DFT results

formula; space group; case; functional; remark; result
gas-phase reaction NbF4(OtBu) → NbF4 + OtBu; -; -; a collision-limit estimate on ωB97M-V//PBE0-D3(BJ); not checked against measurements; "upper bound on log10(k∞/s⁻¹) at 200 °C -23.6; upper bound on log10(k∞/s⁻¹) at 300 °C -16.1; upper bound on log10(k∞/s⁻¹) at 400 °C -10.8"
loss of one H atom from adsorbed AlHCl₂ to the surface, forming AlCl₂* and H*, on Al-terminated Al₃Ta(110); -; -; rev-vdW-DF2; "this method missed its lab check; the top lies below the separated reactants or products"; "Ea from the adsorbed reactant 0.54 eV; ETS − E(gas-phase reactant) -1.64 eV"
IGZO; R3m, no. 160; Y substitutional on Zn (Y_Zn); r²SCAN; -; Bader charge of the Y atom in charge state +1 2.19 e
gas-phase dissociation AlMe(OH)⁻ → Al(OH) + CH3⁻; -; -; ωB97M-V//ωB97X-D3(BJ); not checked against measurements; 0 K dissociation energy 2.32 eV
ordered Hf₀.₅Zr₀.₅O₂; Pc, no. 7; Fe substitutional on Hf (Fe_Hf), polar orthorhombic phase, Hf and Zr in alternate (001) planes, charge +2, spin 2, about C1 symmetry, nucleus: Hf with 7 O at 2.10 to 2.23 Å, 3.7 Å from the atom with the most spin; HSE06; "a lower, rearranged state exists; the ground state is unsure"; "spin density integrated over the atom's Voronoi cell -0.004 electrons; d-projected spin magnetization within the atom's PAW sphere -0.003 electrons"
amorphous indium gallium oxide with an atomic In:Ga ratio of 1:5; -; O atom (bonded to 1 In and 2 Ga at 1.88 to 2.09 Å), melt-quench model no. 1, without defects; HSE06 on r²SCAN geometries; "such values missed their lab check; a learned potential made the glass"; ¹⁷O quadrupolar coupling constant C_Q 6.12 MHz
PdAsS; P2₁3, no. 198; geometry optimized at the r²SCAN level; PBEsol; -; vF (Fermi-surface average) 3.73 ×10⁵ m/s
Ru(0001), with a quarter layer of O in hcp hollows (2×2); -; "surface Ru atom (bonded to 9 Ru, and to 2 C of the adsorbate; 1.0 Å below the adsorbate-free surface's top heavy atom) beside intact adsorbed hexafluorobutadiene, coverage 0.99 per nm²"; PBEsol ΔSCF on r²SCAN+rVV10 geometries; "its lab check passed, but had no case like this; at best metastable, as a reacted form is lower; a bond of the surface opens"; "Ru 3d5/2 core-level binding energy (CLBE, Fermi-level reference, aligned to one measured peak) 279.81 eV; Ru 3d5/2 BE shift from the substrate signal -0.18 eV"
clean NiAl(110) slab; -; "surface Ni atom (bonded to 6 Al and 4 Ni, and to I of the adsorbate; 0.1 Å below the adsorbate-free surface's top heavy atom; one of 2 alike) beside reacted HI (split into I (on Al and Ni) and H (on Ni)), 1.08 nm⁻² coverage"; r²SCAN on r²SCAN+rVV10 geometries; other products may be lower; "Q_Bader of Ni (ground state) -1.48 e; Q_Bader of Ni (final state, incl. core-hole charge) -0.67 e"
pristine (101̄0) facet of AlN; -; recoil ejection of Al from the surface, single trajectory, Al bonded to 3 N atoms of the slab and 0.21 Å lower than the highest atom, given 13.92 eV of kinetic energy along the outward normal, 0.93 nm² supercell, T = 0 K; r²SCAN molecular dynamics; -; "increase in potential energy at t = 5.49 fs 1.41 eV; increase in potential energy at t = 11.51 fs 4.14 eV; increase in potential energy at t = 17.22 fs 6.14 eV; increase in potential energy at t = 25.21 fs 7.86 eV; increase in potential energy at t = 34.24 fs 8.90 eV; increase in potential energy at t = 42.66 fs 9.90 eV"
N(CH₃)₂ adlayer on the Si-terminated C49-TiSi₂(021) surface (a < c < b); -; in-plane cell area 1.36 nm²; rev-vdW-DF2; -; "work function at a coverage of 2.9 per nm² 3.69 eV; average Bader charge per adsorbate at a coverage of 2.9 nm⁻² -0.75 e; work function at a coverage of 3.7 per nm² 3.50 eV; average Bader charge per adsorbate at a coverage of 3.7 nm⁻² -0.76 e; work function at a coverage of 4.4 per nm² 3.46 eV; average Bader charge per adsorbate at a coverage of 4.4 nm⁻² -0.76 e"
a-SiO₂ (4.1 OH/nm²); -; "WCl5 adsorbed on a full inhibitor layer of acetic acid (bound by AcOH + OH* → C2H3O2* + H2O; 3.4 per nm²), in-plane cell area 1.45 nm², pressure of the gas 10 Pa"; transition-state theory on HSE06-D3(BJ)//r²SCAN+rVV10; "not checked against measurements; one patch of a glass that a learned potential made; the slab has a lower form; with estimated vibrations"; log10 of the equilibrium fractional coverage by the intact molecule at 400 °C, ignoring reactions -4.3
4H-SiC; P63mc; Mg on Si's site next to Mg on Si's site, 4H polytype, charge -1, C1 but nearly Cs symmetry, atom: the defect's Mg, with 4 C as neighbours; r²SCAN; "the ground state's spin is unsure; a nearby empty level may soften the modes too much"; "highest single-atom vibrational wavenumber with all other atoms frozen 397 cm-1; middle principal Einstein frequency of the atom with the rest of the lattice held fixed 361 cm-1; Einstein-oscillator wavenumber ν̃_E for one atom vibrating along its axis of smallest force constant in an otherwise rigid lattice 345 cm-1"
monoclinic gallium sesquioxide; -; W substitutional on Ga (W_Ga), octahedrally coordinated Ga site, q = +3, without phonon-carrier scattering, orientation-averaged; PBEsol (partly with r²SCAN force constants) + T-matrix and Boltzmann transport; "the same calculation in r2SCAN missed its lab check on dopants that give free carriers; the defect's scattering is probably a little low; the change in the bonds probably reaches beyond the atoms calculated"; "critical defect concentration for a 10% drop in κL at 300 K 1e+19 per cm³; critical defect concentration for a 50% drop in κL at 300 K 1.7e+20 per cm³"
the reaction Al(CH3CH(CH2)CH3)3Cl* + CoCl* → Al(CH3CH(CH2)CH3)2Cl* + Co(CH3CH(CH2)CH3)Cl* on Al/Co-terminated CoAl(110); -; -; harmonic transition-state theory on r²SCAN+rVV10//rev-vdW-DF2; "the same calculation in rev-vdW-DF2 missed its lab check on barriers; the energy of spin polarization is rev-vdW-DF2's; the program warned about an electronic state; may be too high, as its change with spin is borrowed; the slab's lower magnetic state isn't used; further bonds break past the saddle"; "log10(kf/s⁻¹) at 200 °C, per site at unit coverages 2.7; log10(kf/s⁻¹) at 300 °C, per site at unit coverages 4.4; log10(kf/s⁻¹) at 400 °C, per site at unit coverages 5.7; log10 of the reverse rate coefficient in s⁻¹ per surface site at 300 °C, for unit coverages of the reacting species -3.5"
fluorinated monoclinic ZrO2(-111), with 18.0 F per nm²; -; reaction Zr* + F* + HI(g) → ZrI* + HF(g) at a top Zr atom (originally bonded to already come out onto the surface, 6.4 Å from its site, and has 6 F), in a rebuilt form of the surface, 1.33 nm² cell; rev-vdW-DF2//r²SCAN+rVV10; "not checked against measurements; the surface has many rebuilt forms, and lower ones may exist; the surface is metastable, as it has a lower form"; ligand uptake energy (negative = exothermic) 0.40 eV
amorphous In-Ga-Zn oxide (In:Ga:Zn = 5:1:6); -; "O atom (bonded to 3 In and 1 Zn; 3.16 Å from the defect) at an O vacancy (charge 0; the missing O was bonded to 1 In and 3 Zn; nearest metals In at 1.5 Å, Zn at 1.5 Å, Zn at 2.4 Å, Zn at 2.9 Å and In at 3.5 Å)"; LAK on r²SCAN geometries; "such values missed their lab check; a learned potential made the glass; it may ionize in a larger cell"; ¹⁷O quadrupolar coupling constant C_Q 2.46 MHz
amorphous SiCN:H with a hydrogen content of 39 at.% (simulation cell Si₃₆N₂₂C₂₈H₅₄); -; reaction Si-CH3 + HCl → Si-Cl + CH4 of one molecule with one Si-CH3 bond, at one 1.87 Å bond picked for a low transition state and for a low product, with the attacked Si bonded to 2 N and 2 C, and the leaving C to 3 H and 1 Si at angles of 110°, 111° and 113° to the bond; PBE0-D3(BJ) on r²SCAN+rVV10 geometries; "barely checked against measurements; the glass is a bond-switching model; probably about 0.2 eV too low, to judge by coupled cluster on molecules; the highest of 2 saddles"; "reaction barrier measured from the free molecule and the empty glass 0.82 eV; reaction barrier measured from the molecule's most stable state beside the bond 0.78 eV"
isolated neutral Ar–Zr atom pair; -; most stable electronic state found within the spin-unrestricted approach; scalar-relativistic PBE0; unlike r2SCAN's; "number of unpaired electrons (nα − nβ) at r = 1 Å 0.00; number of unpaired electrons (nα − nβ) at r = 1.2 Å 2; number of unpaired electrons (nα − nβ) at r = 1.3 Å 2; number of unpaired electrons (nα − nβ) at r = 1.4 Å 2; number of unpaired electrons (nα − nβ) at r = 1.5 Å 2"
gaseous tetrakis(ethylmethylamido)tin (Sn(NEtMe)4); -; "C atom (bonded to 3 H and C; one of 4 alike), isolated molecule"; r²SCAN+rVV10; -; "length of the C–H bond 1.09 angstrom; d_C-C 1.52 angstrom"
the second intermediate in the aqueous cleavage of the Si-O bond of Si(OSiH3)2(OH)-OSiH3 (a cluster model of SiO2) by water (helped by F⁻); -; "3 further explicit waters, etchant at 1 mol/L, associative path; at this point: adduct"; B3LYP-D4/C-PCM; -; Si–O(leaving group) distance 1.781 angstrom
bare (110) face of tungsten; -; "reaction [C4H12NSi]* + MoCp2H2 → H* + [C4H12NSi]MoH(C5H5)2* (MoCp2H2 = bis(cyclopentadienyl)dihydridomolybdenum) at a full inhibitor layer of bis(dimethylamino)dimethylsilane (bound by SiMe2(NMe2)2 → SiC4H12N* + C2H6N*; 1.3 per nm²), in-plane cell area 1.48 nm², pressure of the gas 10 Pa"; transition-state theory on r²SCAN+rVV10; "not checked against measurements; from a constrained structure, not a true saddle; with estimated vibrations"; "log10 of the prefactor of the reaction from the adsorbed state in s⁻¹ at 250 °C 12.0; common logarithm of the forward reaction rate coefficient (per second, from the adsorbed state) at 250 °C -10.6"
reaction Si3H8* + I* → SiH3SiH2SiH2* + HI* on Si-terminated ZrSi2(021) (axes c < a < b); -; -; harmonic transition-state theory on rev-vdW-DF2; "this method missed its lab check on barriers; a pose with a barely broken bond is lower; the barrier may be too low, as DFT didn't follow the whole path"; "log10(kf/s⁻¹) at 200 °C, per site at unit coverages -2.1; log10(kf/s⁻¹) at 300 °C, per site at unit coverages 0.5; log10(kf/s⁻¹) at 400 °C, per site at unit coverages 2.3"
gas-phase reaction Al(N(CH3)2)2(EtCp) → Al(cyclo[C(CH2CH2)CHCHCHCH])(N(CH3)2) + HN(CH3)2; -; -; transition-state theory on ωB97M(2)//PBE0-D3(BJ) with Lindemann falloff; "the same calculation in ωB97M-V missed its lab check on main-group rates; a bond opens before this saddle, over an unknown barrier"; common logarithm of an upper bound to k in s⁻¹ at 300 °C, N₂ bath gas at 100 Pa -2.1
the gas-phase dissociative electron attachment e⁻ + CuCp2 → CuCp⁻ + Cp; -; -; B2GP-PLYP-D3(BJ)//ωB97X-D3(BJ); "not checked against measurements; a structure keeps a stray imaginary mode"; thermochemical reaction threshold ΔE(0 K) 0.66 eV
pre-reactive complex for the protonolysis reaction CoCl₂ + HI → CoClI + HCl in the gas phase; -; quartet spin state; r²SCAN-D4//ωB97X-D3(BJ); not checked against measurements; relative enthalpy at 298 K (vs. separated reactants) -40.9 kJ/mol
Mo(110) surface with a 1/2 ML (2×1) oxygen overlayer in threefold sites; -; "C atom (bonded to H, 2 C and Mg; C-C 1.41 to 1.42 Å, C-Mg 2.48 Å; one of 5 alike) of intact adsorbed MgCp2, 0.89 nm⁻² coverage"; RPBE ΔSCF on r²SCAN+rVV10 geometries; "not checked against measurements; partly dissociated, with a bond stretched by over 18%"; core-level C 1s binding-energy shift (relative to C bonded to H, 2 C and Mg in gaseous MgCp2, after adding the adsorbate-free surface's work function) -1.22 eV
polar o-HfO₂ co-doped with cation-site Ta (6.25%) and anion-site N (3.12%); -; cell and ions relaxed to zero stress, single Hf₃₀Ta₂O₆₂N₂ SQS cell; r²SCAN+rVV10; -; "effective coordination number around Ta 6.5; average bond length of Ta 2.057 angstrom; effective coordination number around Hf 6.8; average bond length of Hf 2.132 angstrom; effective coordination number around O 3.4; average bond length of O 2.127 angstrom"
amorphous InGaZnO_x (In/Ga/Zn molar ratio 3/2/1); -; "Ga atom (neighbours O at 1.79, 1.83 and 1.87 Å; nearest metal Ga at 2.73 Å; 1.84 Å from the defect) with the most spin in its sphere at an O vacancy (charge +1; the missing O was bonded to 2 In and 2 Ga; nearest metals Ga at 1.8 Å, Ga at 1.9 Å, In at 2.2 Å, In at 2.4 Å and Ga at 3.5 Å)"; LAK on r²SCAN geometries; "a learned potential made the glass; this form is never the stable one in HSE06"; "s-channel spin population in the atom's projector augmented-wave sphere 0.041 electrons; l = 1 projected spin population in the atom's PAW augmentation sphere 0.080 electrons; d spin density integrated over the atom's PAW sphere 0.020 electrons"
H/Si(110) (H-capped everywhere but the reacting site); -; band of the Si-H stretch of SiH bonded to three Si (2 modes per cell) at the reacting site after the step SiH3CH3(g) → SiH2CH3* + H* (at two bonded surface atoms (bare Si and bare Si)), in-plane cell area of 1.3 nm²; rev-vdW-DF2; "not checked against measurements; the product may have lower forms"; infrared band strength per cell for out-of-plane polarisation 16 km/mol
Sn substituting for Ga, with F added, near the a-Al₂O₃/a-InGaZnO₄ interface; -; a-InGaZnO₄ side of interface 1, d = 0.6 Å; HSE06; "one site in one model; not checked against measurements"; F dissociation energy to interstitial F 6.3 Å into a-InGaZnO₄, EF at mid-gap of a-InGaZnO₄ -1.03 eV
monoclinic hafnium(IV) oxide; -; O interstitial (Oᵢ), N↑ − N↓ equivalent to 1 μB at q = -1 and 0 μB at q = -2; DD-r²SCAN + one-dimensional multiphonon theory with HSE06 coupling; "one charge is never the lowest (negative U); such values missed their lab check badly, and real capture can be far faster"; direct multiphonon electron capture cross-section at 300 K, charge state -1 4.1e-23 cm²